Simulation summary

crystal; system; functional; remark; result
bare β-Ga2O3(010); ordered monolayer of the thiol C6H6S (R-SH → RS* + H*, R = phenyl, H* on a surface anion), 1.46 molecules per nm², 1 per cell; r²SCAN+rVV10 on rev-vdW-DF2 geometries; "not checked against measurements; the uncoated surface has a lower, rebuilt form"; reaction energy per molecule relative to the uncoated surface and gas-phase molecules (negative = favorable) -3.15 eV
bare Ir(111); ordered monolayer of the sulfonic acid C8H18O3S (R-SO3H → RSO3* + ½ H2, R = octyl), 5.24 molecules per nm², 1 per cell; optB88-vdW on rev-vdW-DF2 geometries; "not checked against measurements; a thicker slab probably binds a little more strongly"; reaction energy per molecule relative to the uncoated surface and gas-phase molecules (negative = favorable) -1.73 eV
bare Rh(111) substrate; ordered monolayer of the carboxylic acid C12H24O2 (R-COOH → RCOO* + ½ H2, R = undecyl), Γ = 5.36 molecules nm⁻², 1/cell; optB88-vdW on rev-vdW-DF2 geometries; not checked against measurements; reaction energy per molecule relative to the uncoated surface and gas-phase molecules (negative = favorable) -2.13 eV
clean (110) facet of RuAl; ordered monolayer of the thiol C11H25NS (R-SH → RS* + ½ H2, R = 11-aminoundecyl), Γ = 3.19 molecules nm⁻², 2/cell; r²SCAN+rVV10 on rev-vdW-DF2 geometries; "not checked against measurements; r2SCAN+rVV10's magnetism here may be an artefact"; "reaction energy per molecule relative to the uncoated surface and gas-phase molecules (negative = favorable) -3.19 eV; work function of the bare surface 4.82 eV"
anatase-type TiO2 with a clean exposed (101) plane; ordered monolayer of C6H6O (R-OH → RO* + H*, R = phenyl, H* on a surface anion), Γ = 5.17 molecules nm⁻², 2/cell; BEEF-vdW on rev-vdW-DF2 geometries; not checked against measurements; reaction energy per molecule relative to the uncoated surface and gas-phase molecules (negative = favorable) -0.64 eV
bare hexagonal La2O3(0001); ordered monolayer of the carboxylic acid C11H5F17O2 (R-COOH → RCOO* + H*, R = 1H,1H,2H,2H-perfluorodecyl, H* on a surface anion), 2.99 molecules per nm², 2 per cell; BEEF-vdW on rev-vdW-DF2 geometries; "not checked against measurements; includes a rearrangement of the surface"; reaction energy per molecule relative to the uncoated surface and gas-phase molecules (negative = favorable) -2.43 eV
bare Ni(111) substrate; ordered monolayer of the sulfonic acid C4H10O3S (R-SO3H → RSO3* + ½ H2, R = butyl), Γ = 3.21 molecules nm⁻², 1/cell; optB88-vdW on rev-vdW-DF2 geometries; not checked against measurements; reaction energy per molecule relative to the uncoated surface and gas-phase molecules (negative = favorable) -1.66 eV
clean (10-10) facet of AlN; ordered monolayer of the sulfonic acid C10H5F17O3S (R-SO3H → RSO3* + H*, R = 1H,1H,2H,2H-perfluorodecyl, H* on a surface anion), Γ = 3.24 molecules nm⁻², 1/cell; optB88-vdW on rev-vdW-DF2 geometries; not checked against measurements; reaction energy per molecule relative to the uncoated surface and gas-phase molecules (negative = favorable) -6.26 eV
bare tetragonal SrTiO3(001), TiO2-ended; ordered monolayer of the phosphonic acid C8H19O3P (R-PO(OH)2 → RPO3H* + H*, R = octyl, H* on a surface anion), Γ = 2.2 molecules nm⁻², 2/cell; BEEF-vdW on rev-vdW-DF2 geometries; not checked against measurements; reaction energy per molecule relative to the uncoated surface and gas-phase molecules (negative = favorable) -3.12 eV
clean rutile SnO2(110) slab; ordered monolayer of the carboxylic acid C9H18O2 (R-COOH → RCOO* + H*, R = octyl, H* on a surface anion), Γ = 2.33 molecules nm⁻², 1/cell; BEEF-vdW on rev-vdW-DF2 geometries; "not checked against measurements; sensitive to the slab's thickness"; reaction energy per molecule relative to the uncoated surface and gas-phase molecules (negative = favorable) -2.69 eV
bare Co(0001) substrate; ordered monolayer of the alkyne C8H6 (R-C≡CH → RCC* + ½ H2, R = phenyl), Γ = 3.81 molecules nm⁻², 2/cell; rev-vdW-DF2; not checked against measurements; "reaction energy per molecule relative to the uncoated surface and gas-phase molecules (negative = favorable) -2.43 eV; area-normalized reaction energy with respect to the uncoated substrate and the vapor (negative values favorable) -9.2 eV/nm²; work function of the bare surface 5.23 eV"
clean (110) facet of RuO2; ordered monolayer of the amine C4H11N (R-NH2 → RNH2*, R = butyl), Γ = 5.1 molecules nm⁻², 2/cell; optB88-vdW on rev-vdW-DF2 geometries; "not checked against measurements; r2SCAN+rVV10's magnetism here may be an artefact; without spin, though the layer may be magnetic"; reaction energy per molecule relative to the uncoated surface and gas-phase molecules (negative = favorable) -1.86 eV
bare α-Al2O3(1-102); ordered monolayer of the sulfonic acid C8H18O3S (R-SO3H → RSO3* + H*, R = octyl, H* on a surface anion), 2.74 molecules per nm², 2 per cell; r²SCAN+rVV10 on rev-vdW-DF2 geometries; not checked against measurements; reaction energy per molecule relative to the uncoated surface and gas-phase molecules (negative = favorable) -4.19 eV
Si(111), with one OH on each top Si atom; ordered monolayer of the aminosilane C8H21NSi (O-H* + R-SiMe2(NMe2) → O-SiMe2R* + HNMe2, R = butyl), Γ = 2.23 molecules nm⁻², 2/cell; optB88-vdW on rev-vdW-DF2 geometries; not checked against measurements; reaction energy per molecule relative to the uncoated surface and gas-phase molecules (negative = favorable) -1.27 eV
hydroxylated (001) surface of monoclinic HfO2, with 7.6 bridging OH per square nanometre; ordered monolayer of the aminosilane C10H17NSi (O-H* + R-SiMe2(NMe2) → O-SiMe2R* + HNMe2, R = phenyl), Γ = 2.53 molecules nm⁻², 2/cell; rev-vdW-DF2; not checked against measurements; "reaction energy per molecule relative to the uncoated surface and gas-phase molecules (negative = favorable) -0.89 eV; area-normalized reaction energy with respect to the uncoated substrate and the vapor (negative values favorable) -2.3 eV/nm²"
clean (10-10) facet of GaN; ordered monolayer of the carboxylic acid C12H24O3 (R-COOH → RCOO* + H*, R = 11-hydroxyundecyl, H* on a surface anion), Γ = 2.43 molecules nm⁻², 2/cell; optB88-vdW on rev-vdW-DF2 geometries; not checked against measurements; reaction energy per molecule relative to the uncoated surface and gas-phase molecules (negative = favorable) -4.74 eV
uncoated beta-Mo2N(001); ordered monolayer of the thiol C6H6S (R-SH → RS* + ½ H2, R = phenyl), Γ = 3.69 molecules nm⁻², 2/cell; r²SCAN+rVV10 on rev-vdW-DF2 geometries; "not checked against measurements; r2SCAN+rVV10's magnetism here may be an artefact; the uncoated surface has a lower, rebuilt form; a ring has leant over, and binds through its carbons"; reaction energy per molecule relative to the uncoated surface and gas-phase molecules (negative = favorable) -2.68 eV
bare ZrN(100); ordered monolayer of the thiol C10H5F17S (R-SH → RS* + ½ H2, R = 1H,1H,2H,2H-perfluorodecyl), 3.82 molecules per nm², 2 per cell; optB88-vdW on rev-vdW-DF2 geometries; not checked against measurements; reaction energy per molecule relative to the uncoated surface and gas-phase molecules (negative = favorable) -3.01 eV
bare Ag(111) substrate; ordered monolayer of the thiol C11H25NS (R-SH → RS* + ½ H2, R = 11-aminoundecyl), Γ = 4.63 molecules nm⁻², 1/cell; optB88-vdW on rev-vdW-DF2 geometries; "not checked against measurements; without the metal adatoms that real thiolates bind"; reaction energy per molecule relative to the uncoated surface and gas-phase molecules (negative = favorable) -2.09 eV
bare wurtzite ZnO(10-10); ordered monolayer of the phosphonic acid C2H7O3P (R-PO(OH)2 → RPO3H* + H*, R = ethyl, H* on a surface anion), 3.98 molecules per nm², 2 per cell; rev-vdW-DF2; "not checked against measurements; a proton has passed between the heads, so the equation gives their average form"; "reaction energy per molecule relative to the uncoated surface and gas-phase molecules (negative = favorable) -3.02 eV; area-normalized reaction energy with respect to the uncoated substrate and the vapor (negative values favorable) -12.0 eV/nm²"
clean (110) facet of NiAl; ordered monolayer of the thiol C12H26S (R-SH → RS* + ½ H2, R = dodecyl), Γ = 3.46 molecules nm⁻², 2/cell; BEEF-vdW on rev-vdW-DF2 geometries; not checked against measurements; "reaction energy per molecule relative to the uncoated surface and gas-phase molecules (negative = favorable) -1.50 eV; work function of the bare surface 4.91 eV"
bare Pd(111) substrate; ordered monolayer of the phosphonic acid C4H11O3P (R-PO(OH)2 → RPO3H* + ½ H2, R = butyl), Γ = 3.81 molecules nm⁻², 1/cell; rev-vdW-DF2; "not checked against measurements; r2SCAN+rVV10's magnetism here may be an artefact"; "reaction energy per molecule relative to the uncoated surface and gas-phase molecules (negative = favorable) -1.29 eV; area-normalized reaction energy with respect to the uncoated substrate and the vapor (negative values favorable) -4.9 eV/nm²; work function of the bare surface 5.60 eV"
bare CoSi2(111), ending in a Si-Co-Si trilayer; ordered monolayer of the carboxylic acid C11H5F17O2 (R-COOH → RCOO* + ½ H2, R = 1H,1H,2H,2H-perfluorodecyl), Γ = 2.73 molecules nm⁻², 1/cell; rev-vdW-DF2; not checked against measurements; "reaction energy per molecule relative to the uncoated surface and gas-phase molecules (negative = favorable) -1.55 eV; area-normalized reaction energy with respect to the uncoated substrate and the vapor (negative values favorable) -4.2 eV/nm²; work function of the bare surface 5.31 eV"